Simulation summary

With HSE, we obtain for KRb3Ag4Se4 (space group I4mm) (+5.4% shear strain between [001] and [110]) a lowest zone-centre optic mode frequency (negative when imaginary) of 35.93 cm^-1.
With HSE, we obtain for LuAuSi (space group P6_3mc) an average DOS within approximately ±0.2 eV of the Fermi level of 0.178 states/eV per atom, a G_Hill of 60.55 GPa, a VRH-averaged elastic modulus E of 153.7 GPa, a single-crystal elastic constant C11 of 217.5 GPa, a single-crystal elastic constant C12 of 99.17 GPa and a single-crystal elastic constant C13 of 73.35 GPa.
With HSE, we obtain for WSnO4 (space group Pnna) (+0.5% biaxial strain in the (001) plane) a total energy per atom referenced to zero strain of 0.329 meV atom⁻¹ and a mean in-plane stress σ_∥ (positive = tensile) of 0.766 GPa.
With optB88-vdW, we obtain for Y6Si3Te2S (space group C2/m) a calculated band gap of 0.00 eV.
Calculations on MoPt (space group P4/mmm) with PET-OMAD-S (machine-learned potential) yield a bulk elastic modulus of 284 GPa.
Calculations on SnGe4 (space group Imma) with PET-OMat-S (machine-learned potential) yield a G_Hill of 32.76 GPa, a VRH-averaged elastic modulus E of 80.75 GPa, a ν_H of 0.233, a calculated Vickers hardness (empirical relation) of 4.946 GPa, a polycrystalline longitudinal elastic wave velocity v_l of 4.273 km/s and a transverse sound velocity v_t of the polycrystalline aggregate of 2.522 km/s.
With DD-r2SCANH+SOC, we obtain for In2Al3As3Sb2 (space group Imm2) a calculated direct band gap of 1.009 eV.
Calculations on K2SrSiO4 (space group I-42m) with MACE-MPA-0 (machine-learned potential) yield a lowest zone-centre optic mode frequency (negative when imaginary) of 30.49 cm^-1.